{"compound": "tetragonal ReK3H8", "space_group": "I-42m", "method": "r2SCAN meta-GGA", "average Bader charge of K [e]": 0.81, "average Bader charge of Re [e]": 1.00, "average Bader charge of H [e]": -0.43}
{"compound": "CsRbKBi", "space_group": "F-43m", "method": "r²SCAN+rVV10", "me* [m_0]": 0.14}